Simulation summary

LaAuSe2 (Pnnm) by r2SCAN => lowest optical phonon frequency at Γ (imaginary shown as negative) 20.35 cm^-1